Computed values

rSCAN gives GaFeN2 [P-4m2] (remark: doubtful: it includes the strain energy of another functional's geometry) an energy relative to the composition-weighted average of GaN and FeN in their F-43m forms of 323.0 meV/atom.